DFT results

CrSi2 (I4/mmm), V substituting for Cr, 1 in 9
functional: r2SCAN
remark: doubtful: it includes the strain energy of another functional's geometry
energy of substitution: -0.25 eV

In2TeSe (P63mc), Sn substituting for In (next to 1 In and 3 Te), 1 in 16
functional: MACE-MPA-0+D3(BJ) (machine-learned potential)
energy of substitution: 0.23 eV

1T-iridium ditelluride, I-for-Te substitution, substitution level 1/18
functional: PET-OMAD-S (machine-learned potential)
remark: doubtful: it includes the strain energy of another functional's geometry
energy of substitution: 0.12 eV

PtNiGeSi (Pm), Ga-for-Pt substitution (next to 2 Ge, 2 Ni, 2 Pt and 4 Si), substitution level 1/8
functional: r2SCAN
remark: doubtful: it includes the strain energy of another functional's geometry
energy of substitution: 2.57 eV

TaNbO5 (Pm), Zr substituting for Nb, 1 in 4
functional: WC
remark: doubtful: it includes the strain energy of another functional's geometry
energy of substitution: 0.08 eV

BaScO2I (C2/c), Se substituting for I, 1 in 6
functional: r2SCAN
remark: doubtful: it includes the strain energy of another functional's geometry
energy of substitution: 2.22 eV

G-phase Hf₆Ni₁₆Ge₇, Sn-for-Ge substitution (site 2 of 2), substitution level 1/7
functional: PBE
remark: doubtful: it includes the strain energy of another functional's geometry
energy of substitution: 1.26 eV

MgCdZn₂S₄ (R3m), In-for-Zn substitution (site 1 of 2), substitution level 1/8
functional: PBE
remark: doubtful: it includes the strain energy of another functional's geometry
energy of substitution: 1.23 eV

Mg₂SSe (P4̄m2), P-for-Se substitution, substitution level 1/8
functional: PBEsol
energy of substitution: 3.07 eV

SrH₄O₃ (Pmc2₁), Ba-for-Sr substitution, substitution level 1/4
functional: PBEsol+D3(BJ)
remark: doubtful: it includes the strain energy of another functional's geometry
energy of substitution: 0.33 eV

lithium oxide (Fm3̄m), Zn-for-Li substitution, substitution level 1/16
functional: PBE
energy of substitution: 3.82 eV

PbZnS2 (P63mc), Ag substituting for Pb, 1 in 8
functional: LDA
remark: doubtful: it includes the strain energy of another functional's geometry
energy of substitution: 1.59 eV

boron nitride (Fmm2), O-for-N substitution, +0.75% biaxial strain in the (010) plane, 1/12 doping
functional: r2SCAN
remark: doubtful: it includes the strain energy of another functional's geometry
energy of substitution: 1.54 eV

bcc gold, substitutional Mg dopant, substitution level 1/32
functional: SevenNet-l3i5 (machine-learned potential)
energy of substitution: -1.56 eV

2H-tungsten disulfide (P6₃/mmc), Cl-for-S substitution, +2.4% biaxial strain in the (0001) plane, 1/16 doping
functional: r²SCAN+rVV10
remark: doubtful: it includes the strain energy of another functional's geometry
energy of substitution: 1.56 eV

Ge₆Si (P1), Sb-for-Ge substitution (site 1 of 12), substitution level 1/24
functional: optB88-vdW
remark: doubtful: it includes the strain energy of another functional's geometry
energy of substitution: 0.61 eV

Sn4S5Se3 (P1), Sb substituting for S (site 5 of 5), 1 in 10
functional: PBE+D3(BJ)
energy of substitution: 1.72 eV

BaSrZr₂O₆ (I4̄2m), Nb-for-Zr substitution, substitution level 1/8
functional: PBEsol
energy of substitution: 2.62 eV

Mo₂SSe₂Te (P3m1), P-for-Se substitution (site 1 of 2), substitution level 1/8
functional: PBE+D3(BJ)
energy of substitution: 1.12 eV

rhombohedral KNbO3 (R3m), Ti substituting for Nb, 1 in 7
functional: r2SCAN
remark: doubtful
energy of substitution: 1.72 eV

YCu2Er (Fm-3m), Au substituting for Cu, 1 in 16
functional: PBEsol
remark: doubtful
energy of substitution: -1.29 eV

KLaHf2O6 (I-42m), Sc substituting for La, 1 in 4
functional: PBE
remark: doubtful: it includes the strain energy of another functional's geometry
energy of substitution: 1.00 eV

TiTaSi4 (C2), W substituting for Ta, 1 in 5
functional: PBEsol
energy of substitution: 1.21 eV

Ga₂AlAs₃ (P2), Si-for-As substitution (next to 2 Al and 2 Ga), substitution level 1/12
functional: PET-OMAD-S (machine-learned potential)
energy of substitution: 1.42 eV